{"compound": "Co-Cu-Ni compound Co₃CuNi₄", "space_group": "P4/mmm", "method": "DFT-PBEsol", "volume per atom [Å³/atom]": 10}
{"compound": "Hf2GaSi2", "space_group": "Immm", "method": "DFT (r2SCAN)", "volume per atom [Å³/atom]": 17}
{"compound": "NaYbO₂ (sodium ytterbium oxide)", "space_group": "R3̄m", "method": "HSE06+BSE", "real part of the complex refractive index at 589 nm with excitonic effects": 1.973}
{"compound": "CuScTe₂ (copper scandium telluride)", "space_group": "I4̄2d", "method": "HSEsol", "computed band gap E_g [eV]": 1.9}